Simulation summary

Formula & Space group & Case & Method & Remark & top zone-centre optical mode [cm-1] \\
\hline
Mo$_2$P$_3$ & P$\bar{6}$m2 & - & HISS & without LO-TO splitting & 609 \\
SrIr$_3$Ga$_2$ & P6/mmm & - & PET-OMAD-S (machine-learned potential) & without LO-TO splitting & 278 \\
Al$_3$PNSb & P3m1 & - & GGA-PBEsol & without LO-TO splitting & 709 \\
CaLaS$_2$ & P4/mmm & - & vdW-DF3-opt2 & without LO-TO splitting & 278 \\
Ca2PdH4 & I4/mmm & - & r²SCAN & without LO-TO splitting & 1833 \\
Cd$_5$S$_2$Te$_3$ & I$\bar{4}$m2 & - & PET-OMAD-S (machine-learned potential) & without LO-TO splitting & 257 \\
YRhTe & F$\bar{4}$3m & - & DFT-LDA & without LO-TO splitting & 195 \\
SrZnSO$_5$ & C2/c & - & GGA-PBEsol & without LO-TO splitting & 784 \\
Ba2SrBi2 & P-3m1 & - & r²SCAN & without LO-TO splitting & 102 \\
VAu & Pmma & - & r²SCAN & without LO-TO splitting & 238 \\
tetrapalladium sulfide (Pd$_4$S) & P$\bar{4}$2$_1$c & +2% [110] uniaxial strain, lateral dimensions fixed & SevenNet-l3i5 (machine-learned potential) & without LO-TO splitting & 257 \\
Cs$_3$NaSe & Pm$\bar{3}$m & - & SOGGA & without LO-TO splitting & 95 \\
Ag$_2$Al$_2$Se$_3$Te & C2 & - & GGA-PBEsol & without LO-TO splitting & 348 \\
TiAgB & Cmcm & - & GGA-PBEsol & without LO-TO splitting & 850 \\
Pd4AuGaP & P4/mmm & - & GGA-PBEsol & without LO-TO splitting & 339 \\
Zn$_2$ZrO$_4$ & Pbam & - & rigid-ion Morse (force field) & without LO-TO splitting & 818 \\
NbPt$_2$ & Immm & +1.6% (001) biaxial strain & optB88-vdW & without LO-TO splitting & 177 \\
EuAg$_2$Si$_2$ & I4/mmm & - & r²SCAN & without LO-TO splitting & 439 \\
PtPd2 & P-3m1 & +3% biaxial strain in the (0001) plane & HSE12s & without LO-TO splitting & 192 \\
TaNi & P4/nmm & - & PET-OMat-S (machine-learned potential) & without LO-TO splitting & 233 \\
L12 AlCu$_3$ & Pm$\bar{3}$m & - & SevenNet-0 (machine-learned potential) & without LO-TO splitting & 286 \\
TaRuAs & F$\bar{4}$3m & - & GGA-PBEsol & without LO-TO splitting & 247 \\
In$_5$N$_3$P$_2$ & R$\bar{3}$m & - & r²SCAN & without LO-TO splitting & 451 \\
PtNiTe$_4$ & P2/m & - & vdW-DF-C09 & without LO-TO splitting & 231 \\
CGeSi3 & R3m & - & PET-MAD-S 1.6 (machine-learned potential) & without LO-TO splitting & 791 \\
RuPt & Pm$\bar{3}$m & lattice parameters set to RuAl values & HSE & without LO-TO splitting & 225 \\
oxygen difluoride (OF$_2$) & I4$_1$/amd & under 1 GPa & HSE06+D3 & without LO-TO splitting & 1068 \\
sulfur trioxide (SO$_3$) & Pnna & - & GGA-PBEsol & without LO-TO splitting & 934 \\
CsBi$_2$F$_7$ & Cmmm & - & r²SCAN+D3(BJ)-ATM & without LO-TO splitting & 455 \\
NbTa$_3$ & Immm & under 8 GPa & GGA-PBEsol & without LO-TO splitting & 203 \\
Nb3B4 & Immm & -2.4% biaxial strain in the (100) plane, other dimensions held & r²SCAN & without LO-TO splitting & 831 \\
Zn$_3$STe$_2$ & Cmc2$_1$ & - & GGA-PBEsol & without LO-TO splitting & 301 \\